Computed values

When germanium on the aluminum site complexed with an aluminum vacancy in wurtzite AlN (charge +1, spin 3/2, about Cs symmetry, nucleus: Al with 4 N at 1.87 to 1.88 Å, 1.88 Å from the atom with the most spin, mean of 2 alike) is calculated with PBEsol on HSE06 geometries (remark: the isotropic part lacks core polarization), the isotropic component of the aluminum-27 hyperfine interaction is -7.97 MHz and the ²⁷Al dipolar hyperfine coupling b (A∥ = a_iso + 2b) is 0.38 MHz.
When fluorine on the oxygen site complexed with hafnium on the aluminum site in theta-Al2O3 (charge -1, spin 1/2, on the O site with 3 Al at a mean 1.83 Å and the Al site with 6 O at a mean 1.93 Å, about C1 symmetry, nucleus: Al with 6 O at 1.85 to 1.98 Å, 3.15 Å from the atom with the most spin) is calculated with r2SCAN on HSE06 geometries (remark: the isotropic part lacks core polarization), the isotropic component of the aluminum-27 hyperfine interaction is 30.5 MHz and the ²⁷Al dipolar hyperfine coupling b (A∥ = a_iso + 2b) is 1.15 MHz.